First-principles data

The etch step (*Ge)SiH3 → *GeH + SiH2(g) (SiH2 leaving) on slab of Ge(111) whose top-layer atoms are each capped with one H (1.25 nm² surface cell) was studied in r2SCAN+rVV10 (remark: its k-points omit Γ, so the gap may be too wide), where its highest occupied level of the slab (before the step, relative to vacuum) equals -4.67 eV, its lowest unoccupied level of the slab (before the step, relative to vacuum) equals -3.19 eV, its highest occupied level of the slab (after the step, with any gaseous product gone, relative to vacuum) equals -4.69 eV and its lowest unoccupied level of the slab (after the step, with any gaseous product gone, relative to vacuum) equals -3.20 eV.

the reaction Ru(Me-amd)2(CO)2* → Ru(Me-amd)(CO)2* + Me-amd* on Ru(10-15) precovered with 11.8 H per nm² (1.69 nm² cell, Me-amd: N,N'-dimethylacetamidinate) was studied in r2SCAN+rVV10//rev-vdW-DF2 (remark: the same calculation in rev-vdW-DF2 missed its lab check on clean surfaces' barriers; an adsorbed state may be short-lived; the barrier may be far too high, as the path may not begin at the reactant's lowest pose; the saddle has no imaginary mode on a rigid slab), where its activation barrier from the adsorbed reactant equals 0.63 eV.

a bilayer of WSSe (Se-W-S from the bottom) on WSSe (S-W-Se from the bottom) sliding from AbA BcB to AbA CaC stacking (under -4% biaxial strain, stacking listed bottom to top, anions in uppercase) was studied in rev-vdW-DF2 (remark: not checked against measurements), where its lattice constant (fixed at the lone layer's with this strain) equals 3.104 Å, its change in the electrostatic potential step (vacuum above minus below) equals 45.3 mV, its switchable 2D polarization (half the magnitude of the change in the vertical dipole per area) equals 0.201 pC/m, its 2D elastic constant C11 of one layer equals 187.7 N/m and its 2D elastic constant C12 of one layer equals 34.6 N/m.

Within r2SCAN ΔSCF, a random atom in amorphous Ga-Zn mixed oxide with a molar Ga-to-Zn ratio of 5:1 (pristine structure) (remark: not checked against measurements; a learned potential made the glass) is found to have a core-level O 1s binding-energy shift (relative to its element's mean in the defect-free film, mean over 64 sites) of -0.04 eV, a core-level O 1s binding-energy shift (relative to its element's mean in the defect-free film, lowest of 64 sites) of -1.10 eV, a core-level O 1s binding-energy shift (relative to its element's mean in the defect-free film, highest of 64 sites) of 0.83 eV, a scatter (1σ) of the core-level O 1s binding-energy shift (over 64 sites) of 0.42 eV, a core-level O 1s binding-energy shift (relative to its element's mean in the defect-free film, mean over the 27 sites where it's bonded to 2 Ga and 1 Zn) of -0.17 eV and a core-level O 1s binding-energy shift (relative to its element's mean in the defect-free film, mean over the 26 sites where it's bonded to 3 Ga) of 0.12 eV.

Sn_3 cluster on TiN(111) with O at 100% of the next-layer N sites (most stable structure located, not reacted with the substrate) was studied in PBEsol (remark: the same calculation in r2SCAN+rVV10 missed its lab check; the program warned about an electronic state; an idealized termination), where its binding energy per atom against free atoms (positive if bound) equals 2.84 eV.

Within rev-vdW-DF2, a 5-atom Mg cluster on bare β-Si3N4(0001) (most stable structure located, not reacted with the substrate) (remark: the same calculation in r2SCAN+rVV10 missed its lab check; an atom lies within the surface; a cluster changed between flat and heaped in this method; the surface is metastable, as it has a lower form; the flat form isn't level) is found to have an energy per atom relative to the bulk metal of -1.45 eV, a binding energy per atom against free atoms (positive if bound) of 2.83 eV and an energy to split into adsorbed clusters of 3 and 2 atoms of -0.55 eV.

Within r2SCAN molecular dynamics, a recoiling Te atom in Sb2Te3 (tetradymite structure, bonded to 3 Sb, 140-atom cell at 0 K, at r2SCAN+rVV10's lattice, kicked about 3° off [000-1], 121° from pointing at a bonded neighbour, on a line that passes 2.2 Å from the Sb atom 4.8 Å ahead, one trajectory after a recoil of 10.9 eV) is found to have a kinetic energy of the struck atom (at 78.57 fs) of 3.69 eV, a kinetic energy of the struck atom (at 121.07 fs) of 2.12 eV, a kinetic energy of the struck atom (at 179.05 fs) of 0.23 eV, a kinetic energy of the struck atom (at 261.55 fs) of 0.05 eV, a kinetic energy of the struck atom (at 396.55 fs) of 0.23 eV and a kinetic energy of the struck atom (at 591.55 fs) of 0.21 eV.

A surface O atom (bonded to H and Si, and to In of the adsorbate; 0.1 Å above the adsorbate-free surface's top heavy atom) beside the adsorbed product of the step O-InMe2* → O-In(CH2)* + CH4 (earlier: InMe3 binds at O-H and loses Me as CH4) on SiO2(101) (α-cristobalite, single SiOH: 4.9 nm⁻²) (surface concentration Γ = 0.61 nm⁻²) was studied in r2SCAN ΔSCF on r2SCAN+rVV10 geometries (remark: its lab check passed, but had no case like this; the product may have lower forms), where its core-level O 1s binding energy (from the vacuum level of the adsorbate-free surface, calibrated to one measured line) equals 539.15 eV, its core-level O 1s binding-energy shift (relative to the substrate's own line) equals 1.18 eV, its initial-state part of the O 1s shift (relative to the substrate's own line) equals 0.89 eV and its final-state (screening) part of the O 1s shift (relative to the substrate's own line) equals 0.29 eV.